We ran r2SCAN+rVV10 on hexafluorobutadiene adsorbed on α-cristobalite SiO2(101) with 4.9 Si-CH3 per nm² (coverage 0.61 per nm², intact) (remark: not checked against measurements; at best metastable, as a reacted form is lower in r2SCAN+rVV10) and found that its adsorption energy (negative if bound) is -0.33 eV.